First-principles data

crystal & system & functional & remark & initial-state gallium 1s core-electron binding energy minus its mean value in the film without defects [eV] & initial-state Ga 1s core-level shift (CLS) from the same atom's binding energy in the pristine structure [eV] \\
\hline
a-Ga$_{2}$O$_{3}$ & Ga atom (bonded to 6 O; 3.47 Å from the defect) at interstitial H (charge -1; as H on metal; nearest metals Ga at 1.6 Å, Ga at 1.9 Å, Ga at 2.9 Å, Ga at 3.0 Å and Ga at 3.4 Å) & r²SCAN & not checked against measurements; a learned potential made the glass; usually not the lowest form at this charge; includes a lasting rearrangement of the glass; without the cell's charged background, about 0.2 eV higher per unit of positive charge; with the core hole its sign may differ & -0.23 & -0.04 \\
gallium zinc oxide (amorphous, 2 Ga per 1 Zn) & Ga atom (bonded to 4 O; 3.81 Å from the defect) at interstitial H (charge -1; as a hydroxyl; nearest metals Ga at 2.4 Å, Ga at 2.4 Å, Ga at 2.6 Å, Ga at 2.9 Å and Ga at 3.0 Å) & r²SCAN & not checked against measurements; a learned potential made the glass; metals trap two of the electrons; includes a lasting rearrangement of the glass; without the cell's charged background, about 0.2 eV higher per unit of positive charge; with the core hole its sign may differ & 0.00 & -0.24 \\
indium gallium oxide (amorphous, 1 In per 5 Ga) & Ga atom (bonded to 4 O; 3.76 Å from the defect) at interstitial H (charge +1; as a hydroxyl; nearest metals Ga at 2.4 Å, Ga at 2.5 Å, Ga at 2.6 Å, In at 2.8 Å and Ga at 2.8 Å) & r²SCAN & not checked against measurements; a learned potential made the glass; without the cell's charged background, about 0.2 eV higher per unit of positive charge; with the core hole its sign may differ & 0.25 & 0.07 \\
a-In–Ga–Zn–O with cation ratio In:Ga:Zn = 2:3:1 & Ga atom (bonded to 4 O; 3.40 Å from the defect) (the higher in shift of 2 such) at an O vacancy holding one H (charge -1; as H on metal; the missing O was bonded to 2 In, 1 Ga and 1 Zn; nearest metals In at 2.1 Å, Zn at 2.1 Å, Ga at 2.3 Å, In at 2.9 Å and Ga at 3.4 Å) & r²SCAN & not checked against measurements; a learned potential made the glass; it may ionize in a larger cell; metals trap two of the electrons, and in HSE06 such forms are almost never as stable as charge +1; without the cell's charged background, about 0.2 eV higher per unit of positive charge; with the core hole its sign may differ & -0.01 & -0.03 \\